Calculated properties

When a C atom (in C6H16NSi; bonded to 3 H and Si; one of 2 alike) of the adsorbed product of the step O-H* + SiMe3(NEt2) → O-SiMe2(NEt2)* + CH4 on amorphous SiO2 with 4.1 OH per nm² (coverage 0.69 per nm²) is calculated with r2SCAN+rVV10 (remark: one small patch, and a learned potential made the glass; the surface is metastable, as it has a lower form; the product may have lower forms), the interatomic distance between bonded C and H atoms is 1.09 angstrom, the interatomic distance between bonded C and Si atoms is 1.86 angstrom and the vertical position with respect to the top non-H surface atom prior to adsorption is 1.7 angstrom.